Calculations on ZrNiGe (Pnma) with DFT-HSE06 (remark: doubtful: it includes the strain energy of another functional's geometry) yield an E_f of -0.88 eV per atom. With SevenNet-l3i5 (machine-learned potential), we obtain for a 2D sheet of Cr2Se2ClI (Pmm2) (number of layers: 1) (remark: doubtful: it includes the strain energy of another functional's geometry) an E_f of -0.65 eV per atom. With DFT-PBEsol, we obtain for silver gallate (I-42d) an E_f of -1.20 eV per atom. With mBEEF, we obtain for V3Cr3W2 (R-3m) (remark: doubtful: it includes the strain energy of another functional's geometry) an E_f of 0.05 eV per atom. Calculations on Ba6PtS5 (C2/m) with SCAN+rVV10 (remark: doubtful: it includes the strain energy of another functional's geometry) yield an E_f of -2.19 eV per atom. With SevenNet-l3i5 (machine-learned potential), we obtain for Sn4TeSe3 (Pm-3m) an E_f of -0.38 eV per atom. With PET-OMAD-S (machine-learned potential), we obtain for MgCdSSe (Cm) an E_f of -0.95 eV per atom. With mBEEF, we obtain for a 2D sheet of CuRuBr6 (C2/m) (number of layers: 1) (remark: doubtful: it includes the strain energy of another functional's geometry) an E_f of -0.41 eV per atom. Calculations on AgNi4Sn (F-43m) with DFT-r2SCAN yield an E_f of 0.09 eV per atom. Calculations on As2OSeS (C2/m) with SOGGA (remark: doubtful: it includes the strain energy of another functional's geometry) yield an E_f of -0.42 eV per atom. With r2SCAN-L, we obtain for Mn3V3Si2 (Pn-3m) (remark: doubtful: it includes the strain energy of another functional's geometry) an E_f of -0.25 eV per atom. With PET-OMAD-S (machine-learned potential), we obtain for Sn6Se5 (C2/m) an E_f of -0.33 eV per atom. Calculations on Y2PtTe (R3m) with DFT (LDA) (remark: doubtful: it includes the strain energy of another functional's geometry) yield an E_f of -1.26 eV per atom. Calculations on Pd4AuZn5 (P4/mmm) with DFT-r2SCAN yield an E_f of -0.52 eV per atom. Calculations on TiTa6W5 (Immm) with PET-OMat-S (machine-learned potential) yield an E_f of -0.07 eV per atom. With BEEF-vdW, we obtain for Ta3MoW4B4 (Amm2) (remark: doubtful: it includes the strain energy of another functional's geometry) an E_f of -0.41 eV per atom. With MS-PBEl, we obtain for YScAs (P4/nmm) (remark: doubtful: it includes the strain energy of another functional's geometry) an E_f of -1.08 eV per atom. With r2SCAN+rVV10+SOC, we obtain for Pb5S4Te (Immm) (remark: doubtful: it includes the strain energy of another functional's geometry) an E_f of -0.54 eV per atom. Calculations on Te2PtS6 (C2/m) with PET-MAD-S 1.6+D3(BJ) (machine-learned potential) yield an E_f of -0.18 eV per atom. With DFT-PBEsol, we obtain for SrMg2In6 (Immm) an E_f of -0.16 eV per atom. Calculations on TaNb7P8 (Cmm2) with TM (remark: doubtful: it includes the strain energy of another functional's geometry) yield an E_f of -1.08 eV per atom. With DFT-PBEsol, we obtain for LaWO4 (C2/c) an E_f of -2.75 eV per atom. Calculations on CoNi2Cu (R-3m) with PET-OMat-S (machine-learned potential) yield an E_f of 0.01 eV per atom. With DFT-HSE06, we obtain for RhCo (P-3m1) (remark: doubtful: it includes the strain energy of another functional's geometry) an E_f of -0.06 eV per atom.